- BaLuCuSe3 (Cmcm, #63): PET-MAD-S 1.6 (machine-learned potential) energy of formation -1.82 eV/atom
- Ti8Mg3Cd (C2/m): PET-MAD-S 1.6 (machine-learned potential) energy of formation -0.01 eV/atom
- chalcopyrite MgSnAs2: vdW-DF3-opt2 energy of formation -0.31 eV/atom
- Sn5C4Ge (I-4m2): PET-MAD-S 1.6 (machine-learned potential) energy of formation 0.69 eV/atom
- LaYO2H2 (P-4m2, #115), (1+1) SL: r2SCAN meta-GGA energy of formation -2.43 eV/atom
- Cd3SnSe4 (Pm-3m, #221): r2SCAN meta-GGA energy of formation -0.58 eV/atom
- Ba2Ca6ZnAg3 (I4mm, #107): HSE06 hybrid DFT energy of formation -0.14 eV/atom
- L12 HfPt3: RPA@r2SCAN energy of formation -1.13 eV/atom; vs lab value: HfPt3 (P63/mmc): formation enthalpy = -513 kJ/mol, or -1.33 eV/atom (298 K)
- Mg2ZrRh4Ge (P4/mmm): GGA-PBEsol energy of formation -0.71 eV/atom
- Cs4Au2SbAs (Amm2, #38): r2SCAN+rVV10+SOC energy of formation -0.62 eV/atom
- Hf2BC (Amm2, #38): HSE06 hybrid DFT energy of formation -0.51 eV/atom
- Zr2ZnAl (P4/mmm, #123): optB86b-vdW (remark: doubtful: it includes the strain energy of another functional's geometry) energy of formation -0.37 eV/atom